## Sb2OSeS (space group P1)
r2SCAN+D3(BJ) results
formation enthalpy: -0.69 eV per atom